Crystal	Space group	Case	Theory	V/N [Å³ per atom]
ordered CrS₁.₅Se₀.₅	P3m1, trigonal	P = 6 GPa	r2SCAN+D3(BJ)	15